Simulation summary

| Formula | Space group | experiment | Theory | Calculated band gap [eV] |
|---|---|---|---|---|
| W₂MoTe₂Se₄ | Amm2 | - | r2SCAN+D4 | 1.19 |
| olivine-type Ca₂SnS₄ | - | Ca2SnS4 (orthorhombic): band gap 2.32 eV | HSE06 | 3.44 |
| Cs₂CaOsH₆ | Fm3̄m | - | HSE06 | 2.27 |
| Pb₂SnTeSe₂ | P3̄m1 | - | HSE06 | 0.48 |
| Cs₂KAsO₄ | Imm2 | - | GW (G0W0 from r2SCAN) | 5.77 |
| Lu₆Be₅F₂₈ | I4̄m2 | - | r2SCAN | 7.54 |
| SrAcAlO₄ | I4mm | - | an optimally tuned hybrid with spin-orbit coupling | 5.49 |
| Sr₂ScVO₆ | C2/m | - | HSE06 | 2.76 |
| Li₂SnBi | P4/mmm | - | PBEsol | 0.00 |
| KSnBr₂F | Imm2 | - | HSE06 | 3.96 |
| Y4CdCl12 | C2/m | - | HSE06 | 0.81 |
| PbSeO3 | R3m | PbSeO3 (P21/m): band gap 3.17 eV | r2SCAN+rVV10 | 2.69 |